Computed values

TM gives BaPtGaSnGe (Aem2) a density of electronic states g(E) within roughly 0.4 eV on either side of the Fermi level of 0.364 states/eV per atom. BEEF-vdW predicts that Te substituting for As in BaMn2PAs (I4mm) (1 in 5) (remark: doubtful: the cells may be in different spin or electronic states, so their differences needn't come from the stated change) has a density of electronic states g(E) within roughly 0.4 eV on either side of the Fermi level of 0.824 states/eV per atom. optB88-vdW predicts that trigonal RuCo (P3m1) has a density of electronic states g(E) within roughly 0.4 eV on either side of the Fermi level of 1.201 states/eV per atom, a spin polarization near the Fermi level of -8.41 % and a largest local spin magnetic moment μ_spin of 1.429 μB. LDA gives a neutral O vacancy (site 3 of 3) in tetragonal Ba3Ta2O7 (I4/mmm) (24-atom host supercell) a density of electronic states g(E) within roughly 0.4 eV on either side of the Fermi level of 0.345 states/eV per atom. r²SCAN gives a Cd-on-Co substitution in tetragonal Mn2FeCoN4 (I-4) (1/4 substitution) a density of electronic states g(E) within roughly 0.4 eV on either side of the Fermi level of 0.640 states/eV per atom. r2SCAN+rVV10 gives a Mn-on-Ti substitution in trigonal titanium disilicide (P3_212) (1/9 substitution) a density of electronic states g(E) within roughly 0.4 eV on either side of the Fermi level of 0.361 states/eV per atom. GFN1-xTB (tight binding) gives Sb substituting for Se (site 4 of 4) in TaW3S4Se4 (Cm) (1 in 8) a density of electronic states g(E) within roughly 0.4 eV on either side of the Fermi level of 0.237 states/eV per atom. r²SCAN gives tetragonal Y2Ni4CuAs3 (P-4m2) a density of electronic states g(E) within roughly 0.4 eV on either side of the Fermi level of 0.540 states/eV per atom. MS-B86bl gives TiNbMo2 (F-43m) a density of electronic states g(E) within roughly 0.4 eV on either side of the Fermi level of 1.116 states/eV per atom. rev-vdW-DF2 gives a Zn-on-Ga substitution in hexagonal Ti4GaGeN2 (P-6m2) (1/4 substitution) a density of electronic states g(E) within roughly 0.4 eV on either side of the Fermi level of 0.501 states/eV per atom. r²SCAN predicts that MgFe3O4 (Pm-3m) has a density of electronic states g(E) within roughly 0.4 eV on either side of the Fermi level of 0.610 states/eV per atom, a spin polarization near the Fermi level of -99.95 %, a largest local spin magnetic moment μ_spin of 3.666 μB and a ΔE_mix vs. Fm-3m FeO and Fm-3m MgO of 37.68 meV/atom. v2-sregTM predicts that a neutral Fe vacancy in tetragonal LaFeSi3 (I4mm) (25-atom host supercell) has a density of electronic states g(E) within roughly 0.4 eV on either side of the Fermi level of 0.433 states/eV per atom. GAM predicts that CaSi3 (I4/mmm) has a density of electronic states g(E) within roughly 0.4 eV on either side of the Fermi level of 0.342 states/eV per atom. r²SCAN gives a Sn-on-vanadium substitution (site 1 of 3) in rhombohedral HfZr3V3N7 (R3m) (16.7% Sn doping) a density of electronic states g(E) within roughly 0.4 eV on either side of the Fermi level of 0.444 states/eV per atom. r2SCAN+SOC gives hexagonal LaNi3Cu2 (P6/mmm) a density of electronic states g(E) within roughly 0.4 eV on either side of the Fermi level of 0.638 states/eV per atom. optB88-vdW predicts that a neutral Si vacancy in tetragonal Pt2Ni2GeSi (P4mm) (24-atom host supercell) has a density of electronic states g(E) within roughly 0.4 eV on either side of the Fermi level of 0.468 states/eV per atom. r2SCAN+rVV10 gives a neutral Sc vacancy in ScMnPt2 (P4/mmm) (32-atom cell) a density of electronic states g(E) within roughly 0.4 eV on either side of the Fermi level of 0.290 states/eV per atom, a spin polarization near the Fermi level of -58.40 %, a net spin magnetization integrated over the cell of 33.84 μB and a largest local spin magnetic moment μ_spin of 4.138 μB. HISS gives orthorhombic Ca4Al3Si (Pmm2) a density of electronic states g(E) within roughly 0.4 eV on either side of the Fermi level of 0.428 states/eV per atom. HSE06 gives a Hf-on-Zr substitution in tetragonal Sc3ZrSn2 (P-4m2) (1/4 substitution) a density of electronic states g(E) within roughly 0.4 eV on either side of the Fermi level of 0.549 states/eV per atom. r²SCAN predicts that cubic Ti4Mn4VFe3Al4 (P-43m) (remark: doubtful) has a density of electronic states g(E) within roughly 0.4 eV on either side of the Fermi level of 0.691 states/eV per atom, a spin polarization near the Fermi level of -17.67 % and a largest local spin magnetic moment μ_spin of 3.260 μB. PBEsol gives a La-on-Y substitution (13-fold site) in tetragonal MgY2 (P4/mmm) (1/16 substitution) a density of electronic states g(E) within roughly 0.4 eV on either side of the Fermi level of 1.220 states/eV per atom. HSE06 predicts that orthorhombic Sc5Co2Te (Fmmm) has a density of electronic states g(E) within roughly 0.4 eV on either side of the Fermi level of 0.623 states/eV per atom. PBEsol gives neutral antisite Al on the In sublattice in tetragonal Zr2Pd2Ag2InAl (P-4m2) (32-atom host supercell) a density of electronic states g(E) within roughly 0.4 eV on either side of the Fermi level of 0.427 states/eV per atom. PBEsol gives a neutral Ag vacancy (next to 5 Ag and 7 Cu) in Ag3Cu4 (P1) (35-atom cell) a density of electronic states g(E) within roughly 0.4 eV on either side of the Fermi level of 0.299 states/eV per atom. LDA predicts that orthorhombic Sc4CdGa11 (Amm2) (close dopant pair) has a density of electronic states g(E) within roughly 0.4 eV on either side of the Fermi level of 0.360 states/eV per atom. HSE06 gives monoclinic Au3Cu8 (C2/m) a density of electronic states g(E) within roughly 0.4 eV on either side of the Fermi level of 0.233 states/eV per atom. r2SCAN+rVV10 gives monoclinic HfTaSeTe3 (Pm) a density of electronic states g(E) within roughly 0.4 eV on either side of the Fermi level of 0.433 states/eV per atom. HISS gives a neutral Bi vacancy in hexagonal Sc3Hf3MnBi2 (P-62m) (27-atom host supercell) a density of electronic states g(E) within roughly 0.4 eV on either side of the Fermi level of 0.456 states/eV per atom, a spin polarization near the Fermi level of 36.08 %, a net spin magnetization integrated over the cell of 8.237 μB and a largest local spin magnetic moment μ_spin of 3.484 μB. BEEF-vdW gives triclinic AuAsTe (P-1) a density of electronic states g(E) within roughly 0.4 eV on either side of the Fermi level of 0.362 states/eV per atom. TM predicts that a Sb-on-Al substitution in θ-Al2Cu (3.12% Sb doping) has a density of electronic states g(E) within roughly 0.4 eV on either side of the Fermi level of 0.314 states/eV per atom. r2SCAN+rVV10 gives a neutral Pd interstitial in cubic Pd3S4 (Fd-3m) (56-atom host supercell) a density of electronic states g(E) within roughly 0.4 eV on either side of the Fermi level of 0.407 states/eV per atom. v2-sregTM predicts that Sc3C2 (P-3m1) has a density of electronic states g(E) within roughly 0.4 eV on either side of the Fermi level of 0.419 states/eV per atom.